First-principles data

When a 2D sheet of CdCl2 (in-plane uniaxial ε = +1%, ⊥ shortest lattice translation) is calculated with PBEsol, the ionisation energy is 7.89 eV.
When a 2D sheet of W2SSe3 is calculated with PBEsol (remark: doubtful), the ionisation energy is 5.11 eV.
We ran r²SCAN on a sheet of Ge2Bi3SbTe8 (-3% biaxial strain in its plane) and found that its ionisation energy is 4.79 eV.
When a 2D sheet of SnSSe (both in-plane lattice constants changed by +3%) is calculated with PBE (remark: doubtful), the ionisation energy is 6.36 eV.
When a 2D sheet of ZrSnS2Se2 is calculated with HSE06, the ionisation energy is 6.18 eV.
When a 2D sheet of HfS2 is calculated with LDA, the ionisation energy is 6.41 eV.
We ran PBEsol on a 2D sheet of MoO3 (both in-plane lattice constants changed by +0.75%) and found that its ionisation energy is 8.51 eV.
We ran PBEsol on a sheet of Mo2SeS3 (+1.2% uniaxial strain along a shortest lattice vector) (remark: doubtful) and found that its ionisation energy is 5.59 eV.
We ran vdW-DF2 on a sheet of CdNi2Cl6 and found that its ionisation energy is 7.34 eV.
When a 2D sheet of MoSe2 is calculated with HSE03, the ionisation energy is 5.60 eV.
When a sheet of CdI2 (+2% biaxial strain in its plane) is calculated with LDA, the ionisation energy is 6.51 eV.
When a 2D sheet of In2SeS is calculated with PBEsol (remark: doubtful), the ionisation energy is 6.30 eV.
When a 2D sheet of CrFeBr6 (both in-plane lattice constants changed by -0.8%) is calculated with revPBE (remark: not the ground state), the ionisation energy is 6.22 eV.
We ran r²SCAN on a 2D sheet of PbBr2 and found that its ionisation energy is 7.26 eV.
When a 2D sheet of CuF2 (both in-plane lattice constants changed by +1.2%) is calculated with PBE, the ionisation energy is 7.56 eV.
When a sheet of SnSO4 is calculated with HSE06@PBE, the ionisation energy is 8.77 eV.
We ran PBE on a 2D sheet of WSeTe (both in-plane lattice constants changed by -2%) (remark: doubtful) and found that its ionisation energy is 5.22 eV.
We ran PBE on a 2D sheet of BiSbS3 (remark: doubtful) and found that its ionisation energy is 6.18 eV.
We ran r²SCAN on a 2D sheet of HgCl2 and found that its ionisation energy is 8.01 eV.
When a 2D sheet of WMoO6 is calculated with HSE03 (remark: doubtful), the ionisation energy is 9.15 eV.
When a 2D sheet of WTe2 (in-plane uniaxial ε = -0.8%, ⊥ shortest lattice translation) is calculated with PBEsol, the ionisation energy is 4.75 eV.
We ran PBEsol on a 2D sheet of BN and found that its ionisation energy is 5.90 eV.
We ran r²SCAN on a 2D sheet of In3GaSe3S (both in-plane lattice constants changed by +0.75%) and found that its ionisation energy is 6.24 eV.
When a 2D sheet of P2Se3 is calculated with PBEsol, the ionisation energy is 5.41 eV.